Calculated properties

TiRuIrGa (F-43m, No. 216) | rSCAN | V/N 14 Å^3/atom
Hf2PtS6 (P-3m1, No. 164), +1% uniaxial strain along [11-20] | HSE06+D3 | V/N 21 Å^3/atom